formula, symmetry, case, theory, remark, result
YAgSTe, Pmm2, "+2% biaxial strain in the (001) plane, other dimensions held", PET-OMat-S+D3(BJ) (machine-learned potential), -, strain energy per atom 6.842 meV atom⁻¹; average in-plane stress (tensile positive) 2.156 GPa
Cd₅ZnTe₆, P3m1, +1.5% biaxial strain in the (11-20) plane, bond-order (force field), -, strain energy per atom 3.068 meV atom⁻¹; average in-plane stress (tensile positive) 0.992 GPa
La₂Zn₁₇, R-3m, "+2.25% uniaxial strain along [1-100], other dimensions held", PET-OMat-S (machine-learned potential), -, strain energy per atom 3.236 meV atom⁻¹; applied uniaxial stress (σ > 0 for tension) 2.619 GPa
AlInO₃, R-3c, -1% biaxial strain in the (0001) plane, GGA-PBE, -, strain energy per atom 3.294 meV atom⁻¹; average in-plane stress (tensile positive) -4.878 GPa
GaAlN2, Cm, "+2% biaxial strain in the (100) plane, other dimensions held", PET-OMat-S (machine-learned potential), -, strain energy per atom 11.66 meV atom⁻¹; average in-plane stress (tensile positive) 8.013 GPa
rhombohedral barium titanium oxide, -, +3% uniaxial strain along [0001], GGA-PBEsol, -, strain energy per atom 7.423 meV atom⁻¹; applied uniaxial stress (σ > 0 for tension) 6.279 GPa
AlAg, C2/m, -1% biaxial strain in the (100) plane, EAM (force field), -, strain energy per atom 1.773 meV atom⁻¹; average in-plane stress (tensile positive) -1.776 GPa
MnFe2, Fmmm, +3% shear strain between [001] and [100], SevenNet-0 (machine-learned potential), doubtful: it relaxed to a cell whose proportions differ from the given one's by over 8%, strain energy per atom 3.451 meV atom⁻¹; shear stress 3.325 GPa
HfSnO₄, Cmmm, "+3% uniaxial strain along [100], other dimensions held", rev-vdW-DF2, -, strain energy per atom 11.87 meV atom⁻¹; applied uniaxial stress (σ > 0 for tension) 9.649 GPa
CoNi₂Cu₄, Imm2, +2.25% uniaxial strain along [010], MACE-MPA-0 (machine-learned potential), -, strain energy per atom 1.910 meV atom⁻¹; applied uniaxial stress (σ > 0 for tension) 2.459 GPa
cubic barium tin oxide, Pm-3m, "+1.5% uniaxial strain along [110], other dimensions held", PET-OMat-S (machine-learned potential), -, strain energy per atom 2.478 meV atom⁻¹; applied uniaxial stress (σ > 0 for tension) 3.564 GPa
δ′-niobium mononitride, -, +0.8% biaxial strain in the (0001) plane, PET-MAD-S 1.6 (machine-learned potential), -, strain energy per atom 2.676 meV atom⁻¹; average in-plane stress (tensile positive) 4.959 GPa
Ni4GeSi3, Amm2, +0.75% biaxial strain in the (001) plane, GFN1-xTB (tight binding), -, strain energy per atom 0.694 meV atom⁻¹; average in-plane stress (tensile positive) 0.758 GPa
CuAu-ordered InGaSb2, P-4m2, -2% uniaxial strain along [110], GGA-PBEsol, -, strain energy per atom 1.650 meV atom⁻¹; applied uniaxial stress (σ > 0 for tension) -0.839 GPa
TaNbTiN₃, P-6m2, "+2% uniaxial strain along [11-20], other dimensions held", PET-OMat-S (machine-learned potential), -, strain energy per atom 6.900 meV atom⁻¹; applied uniaxial stress (σ > 0 for tension) 10.26 GPa
BiSb₃Se₆, -, "ultrathin sheet, +0.75% biaxial strain in its plane", SevenNet-0 (machine-learned potential), -, strain energy per atom 0.506 meV atom⁻¹; mean in-plane stress (σxx + σyy)/2 (negative in compression) 0.361 N/m
Cd3HgZn2Se6, P3m1, +0.75% biaxial strain in the (0001) plane, Stillinger-Weber (force field), -, strain energy per atom 1.078 meV atom⁻¹; average in-plane stress (tensile positive) 0.879 GPa
1T-hafnium(IV) selenide, P-3m1, -1.5% biaxial strain in the (0001) plane, DFT-LDA, -, strain energy per atom 5.137 meV atom⁻¹; average in-plane stress (tensile positive) -2.359 GPa
PtFe, R-3m, "-3% biaxial strain in the (0001) plane, other dimensions held", r²SCAN, not the ground state; doubtful: it includes the strain energy of another functional's geometry, strain energy per atom 114.5 meV atom⁻¹
Al₃Ni₂, R-3m, +2% biaxial strain in the (11-20) plane, SevenNet-l3i5 (machine-learned potential), -, strain energy per atom 5.518 meV atom⁻¹; average in-plane stress (tensile positive) 3.164 GPa
PdSeS, Pca2₁, +3% uniaxial strain along [010], rev-vdW-DF2, -, strain energy per atom 0.700 meV atom⁻¹; applied uniaxial stress (σ > 0 for tension) 0.350 GPa
VNbC2, P-6m2, "-4.5% biaxial strain in the (0001) plane, other dimensions held", MACE-MPA-0 (machine-learned potential), -, strain energy per atom 104.4 meV atom⁻¹; average in-plane stress (tensile positive) -39.69 GPa
hafnium titanate, P2₁, "+1.6% biaxial strain in the (001) plane, other dimensions held", PET-OMat-S (machine-learned potential), -, strain energy per atom 7.788 meV atom⁻¹; average in-plane stress (tensile positive) 6.844 GPa
Sr2HfTiO6, Amm2, +4.5% shear strain between [001] and [100], GGA-PBE, -, strain energy per atom 6.640 meV atom⁻¹; shear stress 3.522 GPa
tetragonal lead titanium oxide, P4mm, "+2.4% biaxial strain in the (001) plane, other dimensions held", DFT-LDA, -, strain energy per atom 17.17 meV atom⁻¹; average in-plane stress (tensile positive) 8.872 GPa
PdSn₄, Ccce, "-2.25% biaxial strain in the (100) plane, other dimensions held", GGA-PBE, -, strain energy per atom 10.80 meV atom⁻¹; average in-plane stress (tensile positive) -3.282 GPa
half-Heusler titanium cobalt antimonide, -, "+2.4% uniaxial strain along [110], other dimensions held", DFT-LDA, -, strain energy per atom 7.656 meV atom⁻¹; applied uniaxial stress (σ > 0 for tension) 6.139 GPa
NaCl-type aluminium arsenide, -, -3% biaxial strain in the (001) plane, PET-OMAD-S (machine-learned potential), -, strain energy per atom 23.93 meV atom⁻¹; average in-plane stress (tensile positive) -7.649 GPa
Nb₂CN, P3m1, "+3.6% uniaxial strain along [1-100], other dimensions held", PET-OMat-S (machine-learned potential), -, strain energy per atom 14.72 meV atom⁻¹; applied uniaxial stress (σ > 0 for tension) 9.423 GPa
wurtzite mercuric telluride, -, -0.75% biaxial strain in the (11-20) plane, Stillinger-Weber (force field), -, strain energy per atom 0.736 meV atom⁻¹; average in-plane stress (tensile positive) -0.462 GPa
glaserite-type K₃NaSe₂O₈, -, +1.5% uniaxial strain along [1-100], MACE-MPA-0 (machine-learned potential), -, strain energy per atom 0.484 meV atom⁻¹; applied uniaxial stress (σ > 0 for tension) 0.603 GPa
Pb₃Zr₂TiO₉, Pm, -0.8% biaxial strain in the (010) plane, GGA-PBEsol, -, strain energy per atom 1.312 meV atom⁻¹; average in-plane stress (tensile positive) -1.849 GPa